fcc Ca (space group Fm-3m), (110) surface, 17.4 Å film by SCAN => DOS within ~0.2 eV of E_F 1.201 states/eV per atom
In6Ga6S6Te5Se (space group P31m) by PBE+D3(BJ) => ΔE_mix vs. P-6m2 InGaSSe and P-6m2 InGaSTe -0.160 meV/atom